Calculated properties

[r2SCAN] amorphous InGaZnO4, O atom (bonded to 2 In, 1 Ga and 1 Zn at 1.87 to 2.24 Å), defect-free, quenched sample 2 (remark: such values missed their lab check; a learned potential made the glass): ¹⁷O quadrupolar coupling constant C_Q = 2.21 MHz, asymmetry parameter of the nuclear quadrupole interaction = 0.40